formula & symmetry & case & functional & remark & top zone-centre optical mode [cm^-1] \\
\hline
cubic perovskite KSnI$_3$ & Pm$\bar{3}$m & at a pressure of 2 GPa & PET-MAD-S 1.6 (machine-learned potential) & without LO-TO splitting & 110 \\